Fr2CuF5 in P4/mmm, O substituting for F (5-fold site), 20% O by BLYP+U -> maximum local spin moment 1.180 Bohr magnetons